formula	theory	remark	result
interface between YRh and germanium (001)	r2SCAN with HSE06 band edges	this method failed its lab check	electron injection barrier 0.35 eV; hole injection barrier 0.31 eV
cubic thorium mononitride (100)/monoclinic gadolinium niobate (110) interface	r2SCAN+rVV10	this method failed a lab check: work of separation	work of separation per unit area 1.14 J m-2
interface between Ti₅Sn₃ and gallium antimonide (001)	r²SCAN	-	interfacial energy σ 0.30 J m-2
crystalline Mo₃HfN₄/amorphous hafnium oxide, with 7 O/nm² at the interface	r²SCAN	a learned potential made the glass	metal work function after separation from the dielectric 5.669 eV
germanium–AlPSb (37.5% Sb) heterointerface, strained to Ge (110)	HSE06+SOC	this method failed a lab check: barrier for electrons	conduction band discontinuity ΔEc (positive if higher in the second layer) -0.234 eV
interface between Lu₃Si₅ and germanium (110)	r²SCAN	-	interfacial energy σ 0.09 J m-2
interface between YIr₂ and AlGaN₂ (10-10)	r²SCAN	-	interfacial energy σ 1.16 J m-2
interface between HfRh₃ and gallium phosphide (001)	r²SCAN	-	interfacial energy σ 0.09 J m-2
HfMo2 on GaN(10-10)	r2SCAN with HSE06 band edges	this method failed its lab check	electron injection barrier 0.75 eV; hole injection barrier 2.41 eV
hafnium disulfide/copper tungsten sulfide van der Waals heterostructure	r2SCAN+rVV10 with HSE06 band edges	-	conduction band discontinuity ΔEc (positive if higher in the top layer) -0.981 eV
rhombohedral bismuth selenide (0001)/cubic indium phosphide (111)B heterojunction	r2SCAN+rVV10 with HSE06 band edges	-	valence band discontinuity ΔEv (positive if higher in the film) 0.45 eV
WC on ZnO(000-1)	r2SCAN with HSE06 band edges	this method failed its lab check	electron injection barrier 0.15 eV; hole injection barrier 2.35 eV
lanthanum scandate–La₀.₅Bi₀.₅Sc₀.₂₅In₀.₇₅O₃ heterointerface, strained to La₀.₅Bi₀.₅Sc₀.₂₅In₀.₇₅O₃ (001)	a dielectric-dependent hybrid+SOC	-	valence band discontinuity ΔEv (positive if higher in the first layer) -0.711 eV; computed bandgap of the first layer 6.122 eV; computed bandgap of the second layer 3.959 eV
hexagonal niobium disilicide (10-11)/orthorhombic zinc silicon nitride (010) interface	r2SCAN+rVV10	-	shortest nearest-neighbour distance across the interface 1.77 Å; interface dipole potential -0.17 eV
P4/mmm CoPt(101) on Fm-3m BaSe(100)	r2SCAN+rVV10	this method failed a lab check: work of separation	work of separation per unit area 1.12 J m-2
interface between Lu₃Si₅ and silicon (110), with Y segregated at the interface	r²SCAN	-	interfacial energy σ 0.01 J m-2
P4/mmm TlAlF4(001) on Fd-3m C(100)	r2SCAN+rVV10 with HSE06 band edges	-	valence band discontinuity ΔEv (positive if higher in the film) -0.67 eV; conduction band discontinuity ΔEc (positive if higher in the film) -0.71 eV
Ag(111) on LaScO3(100) (orthorhombic perovskite structure)	r2SCAN+rVV10	this method failed a lab check: a work of adhesion's change between two substrates	interface separation energy 0.87 J m-2; interfacial work of adhesion (bounded above by 2γ of the metal) 0.87 J m-2; contact angle 107 °
tetragonal tantalum dioxide (100)/trigonal selenium (10-10) interface	r2SCAN+rVV10	-	shortest nearest-neighbour distance across the interface 2.48 Å; interface dipole potential -0.55 eV
TiAl3 on diamond(111)	r2SCAN with HSE06 band edges	this method failed its lab check	electron injection barrier 4.24 eV; hole injection barrier 1.06 eV
cubic zinc sulfide (110)/cubic gallium phosphide (110) interface	r2SCAN+rVV10	-	work of separation per unit interface area 1.66 J m-2; smallest atom-to-atom distance between the two slabs 2.32 Å; interface dipole energy -0.06 eV
hexagonal aluminum diboride (10-11)/cubic boron nitride (110) interface	r2SCAN+rVV10	-	shortest nearest-neighbour distance across the interface 1.55 Å; interface dipole potential -0.63 eV
I4/mmm TiAl3(001) on Fm-3m BaO(100)	r2SCAN+rVV10 with HSE06 band edges	this method failed a lab check: a barrier's change between two metals on one substrate	electron injection barrier 0.09 eV; hole injection barrier 3.14 eV
interface between gadolinium monosilicide and silicon (001), with Ga segregated at the interface	r²SCAN	-	interfacial energy σ 0.74 J m-2